Simulation summary

Task: estimate the PBE+D3(BJ) result for ZrPtS4 (space group #10) (+1.5% strain applied along the [010] axis).
Answer: unit-cell edge length a 5.578 Å, unit-cell edge length b 3.662 Å, unit-cell edge length c 5.808 Å, density 5.811 g/cm^3, mean NN distance 2.454 Å and minimum distance from Zr to its nearest neighbors 2.541 Å